Within GW (G₀W₀@PBE), wurtzite gallium(III) arsenide is found to have a calculated smallest direct gap of 1.375 eV. Measurements on GaAs (cubic, F-43m) find a band gap of 1.4 eV (298 K).